According to r2SCAN with HSE06 band edges, a Sb dopant on an Al site in corundum (Al2O3) (in the growth that favours it most) (remark: further charges may be stable) has an E_form (E_F at midgap) of 3.81 eV.